[r²SCAN] yttrium hexacyanocobaltate (YCo(CN)6) (P6_3/mmc), interstitial Zn atom: binding energy of a single interstitial Zn atom = -1.30 eV, voltage on addition of one Zn atom = -0.65 V, effective volume of one added zinc atom = -0.5 Å³, change in total magnetic moment of the cell on adding one Zn atom = 0.00 μB
[r²SCAN] Ta2YN4 (Cmcm), interstitial Zn atom: binding energy of a single interstitial Zn atom = -3.18 eV, voltage on addition of one Zn atom = -1.59 V, effective volume of one added zinc atom = 12.7 Å³, change in total magnetic moment of the cell on adding one Zn atom = 0.00 μB
[r²SCAN] Al2V5C3 (R-3m), interstitial Zn atom: binding energy of a single interstitial Zn atom = -2.99 eV, voltage on addition of one Zn atom = -1.49 V, effective volume of one added zinc atom = 12.9 Å³, change in total magnetic moment of the cell on adding one Zn atom = 0.00 μB
[r²SCAN] In2Sc4O9 (P-3c1), interstitial Zn atom: binding energy of a single interstitial Zn atom = -4.90 eV, voltage on addition of one Zn atom = -2.45 V, effective volume of one added zinc atom = 15.8 Å³, change in total magnetic moment of the cell on adding one Zn atom = 0.00 μB
[r²SCAN] GaTi3C2 (P6_3/mmc), interstitial Zn atom: binding energy of a single interstitial Zn atom = -0.58 eV, voltage on addition of one Zn atom = -0.29 V, effective volume of one added zinc atom = 10.1 Å³, change in total magnetic moment of the cell on adding one Zn atom = 0.00 μB
[r²SCAN] ordered In0.75Al0.25N (Cm), interstitial Zn atom (remark: may include the filling of a band): binding energy of a single interstitial Zn atom = -3.73 eV, voltage on addition of one Zn atom = -1.87 V
[r²SCAN] Nb3Te (Pm-3n), interstitial Zn atom (remark: with the framework broken): binding energy of a single interstitial Zn atom = -5.31 eV
[r²SCAN] Mg3BN3 (P63/mmc), interstitial Zn (remark: may include the filling of a band): binding energy of a single interstitial Zn atom = -3.56 eV, voltage on addition of one Zn atom = -1.78 V